Q: What does EAM (force field) give for the (110) face of Au4Al3 intermetallic (No. 139) (t_film = 9.8 Å)?
A: The surface energy σ is 0.90 J m-2.

Q: What does r2SCAN+SOC give for the (100) face of Cd6SSe4Te (No. 5) (t_film = 6.5 Å) (remark: doubtful: it includes the strain energy of another functional's geometry)?
A: The surface energy σ is 0.38 J m-2.

Q: What does PET-OMat-S (machine-learned potential) give for the (100) face of zirconium iron silicide (ZrFe4Si2) (No. 136) (t_film = 10.3 Å)?
A: The surface energy σ is 2.54 J m-2.

Task: estimate the MACE-MPA-0 (machine-learned potential) result for the (11-20) surface of Cr4AuGaC2 (P-6m2) (7.1 Å film).
Answer: surface energy σ 2.07 J m-2